r²SCAN run on sphalerite-structure AlN:(Sr,Si) with 8.33 at.% Sr and 8.33 at.% Si relative to all cations, unstressed, disorder represented by a single Al40Sr4Si4N48 quasirandom cell (remark: not checked against measurements) finished: lattice parameter a = 4.446 Å
LDA run on sphalerite-structure AlN:(Li,Ta) with 16.7 at.% Li and 16.7 at.% Ta relative to all cations, unstressed, disorder represented by a single Al32Li8Ta8N48 quasirandom cell (remark: not checked against measurements) finished: lattice parameter a = 4.438 Å
LDA run on rutile TiO2 with 1 In_Ti and 1 H_i per 16-f.u. cell, lowest-energy arrangement identified, zero stress, space group P1, ideal rutile cell setting with a ≤ b (remark: not checked against measurements; the rutile cell can't hold a distortion that may lower it) finished: lattice parameter a = 4.530 Å, cell length b = 4.628 Å, c-axis length = 2.943 Å, unit-cell volume per formula unit (V/Z) = 30.85 Å3, maximum absolute deviation of the lattice angles α, β, γ from 90° = 0.5 °
GGA-PBEsol run on zinc-blende-type Zn0.67Mg0.33O alloyed with Zr, with cation-site fractions of 4.17% Zr and 4.17% compensating vacancies, unstressed, disorder represented by a single Zn28Mg16Zr2O48 quasirandom cell (remark: not checked against measurements) finished: lattice parameter a = 4.554 Å